Calculated properties

Q: What does HSE give for neutral Nb on the Zr site (NbZr) in zirconium niobium nitride (ZrNb5N6) [R32, no. 155] (48-atom cell)?
A: The density of states within about 0.4 eV of the Fermi level is 0.224 states/eV per atom.

Task: estimate the r²SCAN result for Fe substituting for Ta in M-YTaO4 [C2/c] (1 in 4).
Answer: net spin moment of the cell 3 μB and largest spin moment on one atom 2.257 μB

Task: estimate the r²SCAN result for a neutral missing Sn atom (VSn) (site 3 of 5) in Ca3LaSn12 intermetallic [P4/mmm, no. 123] (32-atom cell).
Answer: mean outward shift of the defect site's first shell of neighbours -0.045 Å and largest shift of a host atom 0.227 Å

Q: What does GGA-PBEsol give for a neutral W vacancy (site 1 of 8) in W11Mo5 [Pm] (32-atom cell)?
A: The density of states within about 0.4 eV of the Fermi level is 0.516 states/eV per atom.

Q: What does HSE give for a (100)-oriented surface of platinum palladium phosphide (PtPd3P) [C2/m, no. 12] (10.9 Å film) (remark: doubtful: it includes the strain energy of another functional's geometry)?
A: The surface energy is 1.4 J/m2.

Q: What does SCAN0 give for a Sn-for-Al substitution (SnAl) in copper(I) tetrabromoaluminate [P-42c, no. 112] (1 in 4) (remark: doubtful)?
A: The net spin moment of the cell is 0.000 μB and the largest spin moment on one atom is 0.000 μB.

Q: What does r2SCAN+rVV10 give for a (100)-oriented surface of manganese gold oxide (MnAuO3) [P2_1/m, no. 11] (4.4 Å film) (remark: not the ground state)?
A: The net magnetic moment is 0.8 μB/atom.

Task: estimate the HSE result for Hf6CN5 [R-3, no. 148].
Answer: density of states within about 0.4 eV of the Fermi level 0.170 states/eV per atom

Q: What does rev-vdW-DF2 give for a (100)-oriented surface of cadmium mercury telluride (Cd2HgTe3) [Cmc2_1, no. 36] (13.8 Å film)?
A: The electron affinity is 4.3 eV.

Q: What does r²SCAN give for a (10-10)-oriented surface of gold cobalt sulfide (AuCoS2) [R-3m, no. 166] (3.8 Å film)?
A: The surface energy is 0.9 J/m2.

Q: What does HISS+SOC give for a (110)-oriented surface of RuRhZnSn intermetallic [F-43m, no. 216] (6.5 Å film) (remark: doubtful: it includes the strain energy of another functional's geometry)?
A: The surface energy is 1.9 J/m2.

Q: What does GGA-PBEsol give for a (001) surface slab of hafnium vanadium oxide (HfVO4) (about 10 Å thick ({110} on the underlying tetragonal axes))?
A: The work function is 6.9 eV.

Q: What does r2SCAN+SOC give for CdZn2STe2 [C222, no. 21] (remark: doubtful: it includes the strain energy of another functional's geometry)?
A: The formation energy is -0.5 eV/atom.

Task: estimate the GGA-PBEsol result for a (110)-oriented surface of Ti2Ga3 intermetallic [P4/m, no. 83] (17.6 Å film).
Answer: density of states within about 0.2 eV of the Fermi level 0.691 states/eV per atom

Task: estimate the HSE result for a (10-11)-oriented surface of barium copper phosphide (BaCu4P2) [R-3m, no. 166] (6.9 Å film) (remark: doubtful: the cells may differ in a second way, such as a distortion that only some of them made, so their differences needn't come from the stated change).
Answer: work function 1.5 eV

Q: What does GGA-PBEsol give for BaCoGa2 intermetallic [P2_1/m, no. 11]?
A: The density of states within about 0.4 eV of the Fermi level is 0.754 states/eV per atom.